α-cristobalite SiO2(101) with 4.9 single silanols per nm², reaction O-H* + Hf(MeCp)2Me(OMe) → O-Hf(MeCp)2(OMe)* + CH4 (first ligand exchange), 1.63 nm² cell
functional: rev-vdW-DF2//r2SCAN+rVV10
remark: not checked against measurements
adsorption energy before reaction, E(adsorbed) − E(separated): -1.04 eV
reaction energy ΔE, separated reactants → separated products: -2.38 eV
reaction energy from separated reactants to separated products, best site found: -2.48 eV
reaction energy excluding product desorption (separated reactants to adsorbed products): -2.38 eV
ΔE_des of the gaseous product: 0.00 eV